DFT results

[PBE+D3(BJ)] hexagonal PtSTe (space group P6̄m2): E_f = 0.00 eV atom⁻¹
[DFT (PBEsol)] ScNbAs2 (space group P-6m2), at 5 GPa: a-axis length = 3.599 Å, length of lattice vector c = 12.74 Å, D_calc = 6.687 g/cm3, ⟨dNN⟩ = 2.595 Å, min. Sc–1NN distance = 2.598 Å, longest Sc–neighbour distance in the first coordination sphere = 2.668 Å
[PET-OMAD-S (machine-learned potential)] tetragonal Al₃PSb₂ (space group I4/mmm): atomic volume = 20.8 Å³/atom
[PBE+D3(BJ)] S (space group P3221), +3% uniaxial strain along [1-100], other dimensions held: ⟨dNN⟩ = 2.084 Å, min. S–1NN distance = 2.084 Å, longest S–neighbour distance in the first coordination sphere = 2.084 Å
[SevenNet-l3i5 (machine-learned potential)] BaHf3O6 (space group R32) (remark: doubtful: it relaxed to a cell whose proportions differ from the given one's by over 8%): E_f = -2.94 eV atom⁻¹
[LDA+U] monoclinic manganese tin tantalum oxide MnSnTa₂O₈ (space group C2/m), FM: net magnetization = 0.42 μ_B/atom
[DFT (PBEsol)] Na2AgSn (space group P63/mmc), +0.75% uniaxial strain along [0001]: density of states within about 0.2 eV of the Fermi energy = 0.555 states/eV per atom
[DFT (LDA)] tetragonal lead tin oxide PbSnO₂ (space group P4mm), ε = +1.5% along [110], all other strain components zero: elastic strain energy = 1.969 meV atom⁻¹, tension-positive uniaxial stress = 2.325 GPa
[PET-OMat-S (machine-learned potential)] tetragonal Th₂In intermetallic (space group I4/mcm): atomic volume = 30.8 Å³/atom
[DFT (LDA)] RuCuNi (space group I4mm): calculated electronic band gap = 0.00 eV
[MACE-MPA-0 (machine-learned potential)] tetragonal dysprosium niobium sulfide DyNbS₄ (space group I4̄m2), under 3 GPa: atomic volume = 23.8 Å³/atom
[WC] MgZnTi2O6 (space group R3), -0.5% biaxial strain in the (0001) plane (remark: doubtful): hole eff. mass (directional harmonic avg.) = 1.984 m_e
[DFT (PBEsol)] rhombohedral zirconium titanium nitride ZrTiN₂ (space group R3̄m): density of states within about 0.2 eV of the Fermi energy = 0.387 states/eV per atom, average vF = 6.879 10⁵ m/s, relative energy vs. the C2/m polymorph = -15.99 meV atom⁻¹
[LDA+U] paraelectric hexagonal YMnO3 (space group P63/mmc), +2% biaxial strain in the (10-10) plane: net magnetization = 0.80 μ_B/atom; vs experimental value: YMnO3 (hexagonal, P63cm): saturation moment per atom = 0.04 μB (in a saturating field, average per Mn over oxygen-deficient strained film on Al2O3 with coexisting ferromagnetic and antiferromagnetic regions, SQUID magnetometry)
[PBE+U] Li4CrVO6 (space group C2/c): a-axis length = 5.062 Å, unit-cell parameter b = 8.737 Å, length of lattice vector c = 9.720 Å, angle between the a and c axes of the conventional cell = 99.60 °
[DFT (PBE)] Ba2SnTiO6 (space group Fm-3m): E_f = -2.67 eV atom⁻¹
[PET-OMat-S (machine-learned potential)] tetragonal YNi₂B₂C (space group I4/mmm), -1% biaxial strain parallel to (001): atomic volume = 10.7 Å³/atom
[SevenNet-l3i5 (machine-learned potential)] orthorhombic hafnium palladium silicide HfPdSi₂ (space group Pmma): arithmetic mean of the Voigt and Reuss shear moduli = 40.10 GPa, Hill Young's modulus EH = 108.1 GPa, Poisson's ratio νH in the Hill approximation = 0.348, polycrystalline longitudinal sound velocity = 4.489 km s⁻¹, polycrystalline transverse sound velocity = 2.165 km s⁻¹, Debye temperature (elastic) = 284.3 K
[DFT (PBEsol)] Ge3N4 (space group I-43d) (remark: doubtful: it includes the strain energy of another functional's geometry): relative energy vs. the P63/m polymorph = 48.97 meV atom⁻¹
[HSE06@PBE] tetragonal zirconium tungsten oxide ZrWO₅ (space group I4mm): calculated lowest direct band-gap energy E_dir = 3.169 eV
[DFT (PBEsol)] Sc2GaN3 (space group P4/mmm): bulk modulus B = 210 GPa
[DFT (PBE)] Y2CoNi2P5 (space group Ibam): atomic volume = 14.8 Å³/atom
[mBJ] orthorhombic magnesium zinc oxide Mg₂Zn₃O₅ (space group Imm2): calculated electronic band gap = 3.20 eV; vs experimental value: Zn0.6Mg0.4O (alloy, wurtzite, P63mc): optical gap = 4.35 eV (film, 298 K, direct-gap plot, excitonic edge, barrier layer, optical transmittance)
[DFT (PBE)] TiPt2NiSi4 (space group Pm), +2.4% biaxial strain in the (010) plane: a-axis length = 5.659 Å, unit-cell parameter b = 3.379 Å, length of lattice vector c = 6.284 Å, D_calc = 8.417 g/cm3, ⟨dNN⟩ = 2.435 Å, min. Ni–1NN distance = 2.380 Å